* Bi2InSbTe4Se2 [Cm]: PBE+D3(BJ) mixing enthalpy with respect to Cm Bi2InSbTe6 and Cm Bi2InSbSe6 7.603 meV per atom